La5CuGa4 (P4/mmm) was studied in r²SCAN, where its Im ε<sub>inter</sub> at ħω = 0.5 eV equals 39, its Im ε<sub>inter</sub> at ħω = 0.75 eV equals 40, its Im ε<sub>inter</sub> at ħω = 1 eV equals 44, its Im ε<sub>inter</sub> at ħω = 1.25 eV equals 42, its Im ε<sub>inter</sub> at ħω = 1.5 eV equals 33 and its Im ε<sub>inter</sub> at ħω = 2 eV equals 24.
Within r2SCAN+U, CrRaF<sub>4</sub> (I4/mcm) is found to have a Cr 3d PDOS per atom integrated over occupied states of 4.3, a band center ε_3d − E<sub>VBM</sub> of occupied Cr states of -0.84 eV, a F 2p PDOS per atom integrated over occupied states of 5.8 and a band center ε_2p − E<sub>VBM</sub> of occupied F states of -4.52 eV.